Simulation summary

Sn-doped 3C-SiC (F-43m) with 3.7% of the C sites substituted (1.8×10²¹ cm⁻³), periodic array of neutral dopants, at the undoped r2SCAN lattice, no spin-orbit coupling
functional: TASK on r²SCAN geometries
remark: not checked against measurements
band velocity relative to the undoped band's (corrected for the array's band folding, conduction band, at the level that one electron per dopant would reach): 1
spectral weight kept by the unfolded band (conduction band, at the level that one electron per dopant would reach): 82 %
share of the band on Sn (conduction band, at the level that one electron per dopant would reach): 5.6 %
share of the band on the replaced atom before doping (conduction band, at the level that one electron per dopant would reach): 1.1 %

Nb-substituted 2H-MoSe₂ (P63/mmc, 12.5% of the Mo sublattice, 2.0×10²¹ dopants/cm³), bulk layered crystal, periodic array of neutral dopants, at the undoped r2SCAN+rVV10 lattice, no spin-orbit coupling
functional: LAK on r²SCAN+rVV10 geometries
remark: not checked against measurements
band velocity relative to the undoped band's (corrected for the array's band folding, at the Fermi surface): 0.96
spectral weight kept by the unfolded band (at the Fermi surface): 88 %
share of the band on Nb (at the Fermi surface): 7.4 %
share of the band on the replaced atom before doping (at the Fermi surface): 9.4 %

InGaZnO₄ (space group R3m) doped with 1.4×10²¹ cm⁻³ Si on 11.1% of the Zn sites, crystal with Ga and Zn in separate layers, periodic array of neutral dopants, at the undoped r2SCAN lattice, no spin-orbit coupling
functional: TASK on r²SCAN geometries
remark: not checked against measurements
band velocity relative to the undoped band's (corrected for the array's band folding, at the Fermi surface): 0.99
spectral weight kept by the unfolded band (at the Fermi surface): 94 %
share of the band on Si (at the Fermi surface): 0.5 %
share of the band on the replaced atom before doping (at the Fermi surface): 1.1 %

SnO₂ (P42/mnm) at a substitutional W doping level of 5.7×10²⁰/cm³ (2.08% of Sn positions), periodic array of neutral dopants, at the undoped r2SCAN lattice, no spin-orbit coupling
functional: r²SCAN
remark: not checked against measurements
band velocity relative to the undoped band's (corrected for the array's band folding, at the Fermi surface): 0.98
spectral weight kept by the unfolded band (at the Fermi surface): 98 %
share of the band on W (at the Fermi surface): 0.3 %
share of the band on the replaced atom before doping (at the Fermi surface): 1.1 %

SnO₂ (P42/mnm) heavily doped with Si to 1.7×10²¹ cm⁻³ (6.25% substitution of Sn), periodic array of neutral dopants, at the undoped r2SCAN lattice, no spin-orbit coupling
functional: TASK on r²SCAN geometries
remark: not checked against measurements
band velocity relative to the undoped band's (corrected for the array's band folding, conduction band, at the level that one electron per dopant would reach): 0.98
spectral weight kept by the unfolded band (conduction band, at the level that one electron per dopant would reach): 97 %
share of the band on Si (conduction band, at the level that one electron per dopant would reach): 1.1 %
share of the band on the replaced atom before doping (conduction band, at the level that one electron per dopant would reach): 3.3 %

InAs (F-43m) with Sc on 6.25% of the In sites (1.1×10²¹ cm⁻³), periodic array of neutral dopants, at the undoped r2SCAN+rVV10 lattice, no spin-orbit coupling
functional: r²SCAN
remark: not checked against measurements
band velocity relative to the undoped band's (corrected for the array's band folding, conduction band, at the level that one electron per dopant would reach): 0.90
spectral weight kept by the unfolded band (conduction band, at the level that one electron per dopant would reach): 66 %
share of the band on Sc (conduction band, at the level that one electron per dopant would reach): 15 %
share of the band on the replaced atom before doping (conduction band, at the level that one electron per dopant would reach): 3.4 %

Ga-doped 3C-SiC (F-43m) with 3.12% of the C sites substituted (1.5×10²¹ cm⁻³), periodic array of neutral dopants, at the undoped r2SCAN lattice, no spin-orbit coupling
functional: LAK on r²SCAN geometries
remark: not checked against measurements
band velocity relative to the undoped band's (corrected for the array's band folding, valence band, at the level that one hole per dopant would reach): 0.95
spectral weight kept by the unfolded band (valence band, at the level that one hole per dopant would reach): 64 %
share of the band on Ga (valence band, at the level that one hole per dopant would reach): 1.2 %
share of the band on the replaced atom before doping (valence band, at the level that one hole per dopant would reach): 2.3 %

InP (F-43m) with Si replacing 1.56% of the P atoms (3.1×10²⁰ cm⁻³), periodic array of neutral dopants, at the undoped r2SCAN+rVV10 lattice, no spin-orbit coupling
functional: LAK on r²SCAN geometries
remark: not checked against measurements; the mass is rough, as the band is strongly mixed
band velocity relative to the undoped band's (corrected for the array's band folding, at the Fermi surface): 0.87

2H-WS2 (P63/mmc) with P on 2.08% of the S sites (7.7×10²⁰ cm⁻³), bulk layered crystal, periodic array of neutral dopants, at the undoped r2SCAN+rVV10 lattice, no spin-orbit coupling
functional: HSE06 on r²SCAN+rVV10 geometries
remark: not checked against measurements
band velocity relative to the undoped band's (corrected for the array's band folding, at the Fermi surface): 0.99
spectral weight kept by the unfolded band (at the Fermi surface): 84 %
share of the band on P (at the Fermi surface): 6.2 %
share of the band on the replaced atom before doping (at the Fermi surface): 0.7 %

SiGe (F-43m) with Bi replacing 1.56% of the Si atoms (3.7×10²⁰ cm⁻³), ordered alloy, periodic array of neutral dopants, at the undoped r2SCAN lattice, no spin-orbit coupling
functional: TASK on r²SCAN geometries
remark: not checked against measurements; the mass is rough, as the band is strongly mixed
band velocity relative to the undoped band's (corrected for the array's band folding, at the Fermi surface): 0.93

InAs (F-43m) with Cd replacing 3.12% of the In atoms (5.6×10²⁰ cm⁻³), periodic array of neutral dopants, at the undoped r2SCAN+rVV10 lattice, no spin-orbit coupling
functional: r²SCAN
remark: not checked against measurements
band velocity relative to the undoped band's (corrected for the array's band folding, at the Fermi surface): 0.99
spectral weight kept by the unfolded band (at the Fermi surface): 95 %
share of the band on Cd (at the Fermi surface): 2.3 %
share of the band on the replaced atom before doping (at the Fermi surface): 0.8 %

SiGe (F-43m) with Sb on 3.7% of the Si sites (8.7×10²⁰ cm⁻³), ordered alloy, periodic array of neutral dopants, at the undoped r2SCAN lattice, no spin-orbit coupling
functional: HSE06 on r²SCAN geometries
remark: not checked against measurements
band velocity relative to the undoped band's (corrected for the array's band folding, at the Fermi surface): 1.01
spectral weight kept by the unfolded band (at the Fermi surface): 99 %
share of the band on Sb (at the Fermi surface): 4.9 %
share of the band on the replaced atom before doping (at the Fermi surface): 1.7 %